Formula, System, Functional, Remark, Vertical level above valence band of orthorhombic Hf0.5Zr0.5O2 (charge +1 to 0) [eV], Relaxation energy after the vertical transition (charge +1 to 0) [eV], Vertical level above valence band of orthorhombic Hf0.5Zr0.5O2 (charge 0 to +1) [eV], Relaxation energy after the vertical transition (charge 0 to +1) [eV], Mass-weighted displacement ΔQ between the charge states (+1/0) [amu^½ Å]
Hf_Si near the o-Hf0.5Zr0.5O2(100)/a-SiO2 interface, "at a depth of 1.0 Å in amorphous SiO2 from interface 2, 5-fold coordinated by O", HSE06, one site in one model; a metastable level; this method missed its lab check, 3.21, 1.93, -0.05, 1.33, 4.2